Calculated properties

Within r²SCAN, FeAsS [P21/c] (at 3 GPa) is found to have a Hill-averaged shear modulus G$_H$ of 135.8 GPa, a VRH-averaged elastic modulus E of 320.9 GPa, a Poisson's ratio (Hill) of 0.181, an aggregate compressional wave velocity V$_P$ of 7.350 km s⁻¹ and a shear sound speed (polycrystalline) of 4.587 km s⁻¹.
Within SevenNet-0 (machine-learned potential), rhombohedral CuInAl$_3$GaSe$_8$ [R3m] is found to have a Hill-averaged shear modulus G$_H$ of 17.77 GPa, a VRH-averaged elastic modulus E of 49.12 GPa, a C$_{11}$ of 106.9 GPa, a C$_{12}$ of 53.95 GPa, a C$_{13}$ of 46.29 GPa and a C$_{33}$ of 120.4 GPa.
Within SevenNet-0 (machine-learned potential), orthorhombic MgMnPt$_2$ [Pmmm] is found to have a Hill-averaged shear modulus G$_H$ of 22.66 GPa, a VRH-averaged elastic modulus E of 64.56 GPa, a Poisson's ratio (Hill) of 0.424, an aggregate compressional wave velocity V$_P$ of 3.739 km s⁻¹, a shear sound speed (polycrystalline) of 1.356 km s⁻¹ and a Debye characteristic temperature from elastic data of 182.7 K.
trigonal NbV$_2$SiC$_4$ [P3m1] was studied in MACE-MPA-0 (machine-learned potential), where its Hill-averaged shear modulus G$_H$ equals 45.53 GPa, its VRH-averaged elastic modulus E equals 124.5 GPa, its C$_{11}$ equals 245.3 GPa, its C$_{12}$ equals 128.0 GPa, its C$_{13}$ equals 126.0 GPa and its C$_{33}$ equals 176.1 GPa.
Within PBEsol, hexagonal BaTe [P6$_3$/mmc] is found to have a Hill-averaged shear modulus G$_H$ of 16.07 GPa, a VRH-averaged elastic modulus E of 41.09 GPa, a C$_{11}$ of 44.53 GPa, a C$_{12}$ of 23.29 GPa and a C$_{13}$ of 19.06 GPa.
Within PET-OMAD-S (machine-learned potential), ScPd [Pm-3m] is found to have a Hill-averaged shear modulus G$_H$ of 36.48 GPa, a VRH-averaged elastic modulus E of 98.80 GPa, a C$_{11}$ of 146.0 GPa, a C$_{12}$ of 96.53 GPa, a C$_{44}$ of 47.34 GPa and a Poisson's ratio (Hill) of 0.354.
Within LDA, tetragonal Ba$_2$SrSnO [P4/mmm] is found to have a Hill-averaged shear modulus G$_H$ of 31.18 GPa, a VRH-averaged elastic modulus E of 76.87 GPa, a frequency of the highest optical mode at Γ in the computed cell of 215.8 cm⁻¹, a Poisson's ratio (Hill) of 0.233, an aggregate compressional wave velocity V$_P$ of 3.945 km s⁻¹ and a shear sound speed (polycrystalline) of 2.328 km s⁻¹.
Within PBEsol, BaRaCaWO6 [F-43m] is found to have a Hill-averaged shear modulus G$_H$ of 66.64 GPa, a VRH-averaged elastic modulus E of 169.3 GPa, a C$_{11}$ of 240.1 GPa, a C$_{12}$ of 64.44 GPa and a C$_{44}$ of 55.33 GPa.
Within PBEsol, cubic NbIrPb [F-43m] is found to have a Hill-averaged shear modulus G$_H$ of 58.86 GPa, a VRH-averaged elastic modulus E of 158.8 GPa, a C$_{11}$ of 255.0 GPa, a C$_{12}$ of 136.1 GPa and a C$_{44}$ of 58.45 GPa.
cubic TiGa$_3$N$_4$ [Pm-3m] was studied in PET-OMAD-S (machine-learned potential), where its Hill-averaged shear modulus G$_H$ equals 149.2 GPa, its VRH-averaged elastic modulus E equals 371.5 GPa, its frequency of the highest optical mode at Γ in the computed cell equals 588.5 cm⁻¹, its E$_{mix}$ (ref. GaN and TiN, both Fm-3m) equals 116.9 meV per atom, its Poisson's ratio (Hill) equals 0.245 and its aggregate compressional wave velocity V$_P$ equals 8.043 km s⁻¹.
Sn3Si11 [R3m] was studied in PET-OMAD-S (machine-learned potential), where its Hill-averaged shear modulus G$_H$ equals 36.09 GPa, its VRH-averaged elastic modulus E equals 92.85 GPa, its C$_{11}$ equals 126.0 GPa, its C$_{12}$ equals 47.48 GPa, its C$_{13}$ equals 41.72 GPa and its C$_{33}$ equals 138.3 GPa.
tetragonal ordered Au$_2$Te$_{0.5}$Se$_{2.5}$ [I4/m] was studied in SevenNet-l3i5 (machine-learned potential), where its Hill-averaged shear modulus G$_H$ equals 14.37 GPa, its VRH-averaged elastic modulus E equals 39.44 GPa, its C$_{11}$ equals 58.61 GPa, its C$_{12}$ equals 29.81 GPa, its C$_{13}$ equals 49.44 GPa and its C$_{33}$ equals 152.9 GPa.
monoclinic Sc$_2$InYN$_4$ [P2/m] was studied in LDA, where its Hill-averaged shear modulus G$_H$ equals 133.2 GPa, its VRH-averaged elastic modulus E equals 328.3 GPa, its Poisson's ratio (Hill) equals 0.232, its aggregate compressional wave velocity V$_P$ equals 7.925 km s⁻¹ and its shear sound speed (polycrystalline) equals 4.682 km s⁻¹.
Within PBEsol, CaAgSb [F-43m] is found to have a Hill-averaged shear modulus G$_H$ of 28.52 GPa, a VRH-averaged elastic modulus E of 73.33 GPa, a C$_{11}$ of 87.99 GPa, a C$_{12}$ of 41.58 GPa, a C$_{44}$ of 32.73 GPa and a Poisson's ratio (Hill) of 0.286.
rhombohedral Ba$_3$La$_4$O$_9$ [R3] was studied in MACE-MPA-0 (machine-learned potential), where its Hill-averaged shear modulus G$_H$ equals 29.90 GPa, its VRH-averaged elastic modulus E equals 80.26 GPa, its C$_{11}$ equals 137.8 GPa, its C$_{12}$ equals 74.71 GPa, its C$_{13}$ equals 47.42 GPa and its C$_{33}$ equals 148.7 GPa.
SrCuBiSe3 [P21/m] was studied in PET-OMAD-S+D3(BJ) (machine-learned potential), where its Hill-averaged shear modulus G$_H$ equals 25.57 GPa, its VRH-averaged elastic modulus E equals 65.33 GPa, its Poisson's ratio (Hill) equals 0.278, its aggregate compressional wave velocity V$_P$ equals 3.497 km s⁻¹, its shear sound speed (polycrystalline) equals 1.940 km s⁻¹ and its Debye characteristic temperature from elastic data equals 222.0 K.
orthorhombic InSc$_2$Al$_2$N$_5$ [Imm2] was studied in PBEsol, where its Hill-averaged shear modulus G$_H$ equals 63.08 GPa, its VRH-averaged elastic modulus E equals 167.6 GPa, its frequency of the highest optical mode at Γ in the computed cell equals 706.1 cm⁻¹, its Poisson's ratio (Hill) equals 0.329, its aggregate compressional wave velocity V$_P$ equals 7.621 km s⁻¹ and its shear sound speed (polycrystalline) equals 3.849 km s⁻¹.
Within SevenNet-0 (machine-learned potential), LaRhF6 [R-3] is found to have a Hill-averaged shear modulus G$_H$ of 12.59 GPa, a VRH-averaged elastic modulus E of 29.17 GPa, a C$_{11}$ of 26.07 GPa, a C$_{12}$ of -1.57 GPa, a C$_{13}$ of 13.94 GPa and a C$_{33}$ of 42.49 GPa.
Within PET-OMAD-S (machine-learned potential), trigonal WTaNb$_2$C$_2$ [P3m1] is found to have a Hill-averaged shear modulus G$_H$ of 85.51 GPa, a VRH-averaged elastic modulus E of 227.8 GPa, a C$_{11}$ of 401.5 GPa, a C$_{12}$ of 121.3 GPa, a C$_{13}$ of 149.6 GPa and a C$_{33}$ of 391.7 GPa.
Within PBEsol, Ca4AsSe2Cl [I4/mmm] is found to have a Hill-averaged shear modulus G$_H$ of 30.95 GPa, a VRH-averaged elastic modulus E of 75.87 GPa, a C$_{11}$ of 114.1 GPa, a C$_{12}$ of 17.76 GPa, a C$_{13}$ of 17.82 GPa and a C$_{33}$ of 83.55 GPa.
trigonal Hf$_2$Zr$_2$CN$_3$ [P3m1] was studied in SevenNet-l3i5 (machine-learned potential), where its Hill-averaged shear modulus G$_H$ equals 122.8 GPa, its VRH-averaged elastic modulus E equals 316.1 GPa, its C$_{11}$ equals 429.6 GPa, its C$_{12}$ equals 169.3 GPa, its C$_{13}$ equals 143.1 GPa and its C$_{33}$ equals 460.9 GPa.
Within PET-MAD-S 1.6 (machine-learned potential), rhombohedral Ga$_7$P$_5$Sb$_2$ [R3m] is found to have a Hill-averaged shear modulus G$_H$ of 41.15 GPa, a VRH-averaged elastic modulus E of 102.6 GPa, a C$_{11}$ of 125.2 GPa, a C$_{12}$ of 38.98 GPa, a C$_{13}$ of 33.39 GPa and a C$_{33}$ of 146.4 GPa.
triclinic K$_2$LiInBr$_2$Cl$_4$ [P1] was studied in MACE-MPA-0 (machine-learned potential), where its Hill-averaged shear modulus G$_H$ equals 4.61 GPa, its VRH-averaged elastic modulus E equals 11.78 GPa, its Poisson's ratio (Hill) equals 0.277, its aggregate compressional wave velocity V$_P$ equals 2.485 km s⁻¹, its shear sound speed (polycrystalline) equals 1.380 km s⁻¹ and its Debye characteristic temperature from elastic data equals 140.7 K.
tetragonal SrAg$_5$In [I-4m2] was studied in SevenNet-l3i5 (machine-learned potential), where its Hill-averaged shear modulus G$_H$ equals 15.76 GPa, its VRH-averaged elastic modulus E equals 43.49 GPa, its C$_{11}$ equals 79.84 GPa, its C$_{12}$ equals 54.62 GPa, its C$_{13}$ equals 43.26 GPa and its C$_{33}$ equals 99.16 GPa.
Within HISS, cubic NiSn$_2$ [Fm-3m] is found to have a Hill-averaged shear modulus G$_H$ of 40.19 GPa, a VRH-averaged elastic modulus E of 106.5 GPa, a C$_{11}$ of 168.2 GPa, a C$_{12}$ of 67.92 GPa, a C$_{44}$ of 34.65 GPa and a Poisson's ratio (Hill) of 0.325.
Within MACE-MPA-0 (machine-learned potential), tetragonal ordered PdIn$_{0.5}$Al$_{0.5}$ [P4/mmm] is found to have a Hill-averaged shear modulus G$_H$ of 34.36 GPa, a VRH-averaged elastic modulus E of 94.11 GPa, a C$_{11}$ of 154.7 GPa, a C$_{12}$ of 106.8 GPa, a C$_{13}$ of 102.4 GPa and a C$_{33}$ of 149.5 GPa.
trigonal CaSn$_2$ [P-3m1] was studied in optPBE-vdW, where its Hill-averaged shear modulus G$_H$ equals 17.02 GPa, its VRH-averaged elastic modulus E equals 44.14 GPa, its C$_{11}$ equals 68.80 GPa, its C$_{12}$ equals 30.06 GPa, its C$_{13}$ equals 24.07 GPa and its C$_{33}$ equals 42.85 GPa.
Within PET-OMat-S (machine-learned potential), SrCaCu2Si2 [P4mm] is found to have a Hill-averaged shear modulus G$_H$ of 33.28 GPa, a VRH-averaged elastic modulus E of 81.80 GPa, a C$_{11}$ of 116.6 GPa, a C$_{12}$ of 12.83 GPa, a C$_{13}$ of 35.79 GPa and a C$_{33}$ of 60.82 GPa.
CuHg2GaS4 [I-4] was studied in PET-OMAD-S (machine-learned potential), where its Hill-averaged shear modulus G$_H$ equals 21.91 GPa, its VRH-averaged elastic modulus E equals 59.48 GPa, its C$_{11}$ equals 87.40 GPa, its C$_{12}$ equals 62.17 GPa, its C$_{13}$ equals 60.80 GPa and its C$_{33}$ equals 82.49 GPa.
Within PET-MAD-S 1.6 (machine-learned potential), Rb2AuBr [Cmcm] is found to have a Hill-averaged shear modulus G$_H$ of 7.55 GPa, a VRH-averaged elastic modulus E of 18.98 GPa, a Poisson's ratio (Hill) of 0.257, an aggregate compressional wave velocity V$_P$ of 2.209 km s⁻¹, a shear sound speed (polycrystalline) of 1.263 km s⁻¹ and a Debye characteristic temperature from elastic data of 122.9 K.
Within PET-OMAD-S (machine-learned potential), tetragonal BeGeSb$_2$ [I-42d] is found to have a Hill-averaged shear modulus G$_H$ of 32.55 GPa, a VRH-averaged elastic modulus E of 81.28 GPa, a C$_{11}$ of 83.11 GPa, a C$_{12}$ of 39.29 GPa, a C$_{13}$ of 38.45 GPa and a C$_{33}$ of 86.52 GPa.
Within PBEsol, tetragonal ZnHfN$_2$ [I-42d] is found to have a Hill-averaged shear modulus G$_H$ of 47.41 GPa, a VRH-averaged elastic modulus E of 128.9 GPa, a C$_{11}$ of 179.5 GPa, a C$_{12}$ of 131.7 GPa and a C$_{13}$ of 136.8 GPa.